When monoclinic In4NPAs2 (Pm, #6) (Pm chemical order, 46% hetero-pairs) is calculated with DFT-PBE, the ΔE relative to the Pm ordered structure (62% unlike pairs) is 20.03 meV per atom.